First-principles data

Within r2SCAN, NaAlSeS (Pna2_1, no. 33) is found to have a formation energy of -1.32 eV/atom. Within r2SCAN+rVV10, bismuthyl iodide (I4/mmm, no. 139) is found to have a formation energy of -1.07 eV/atom.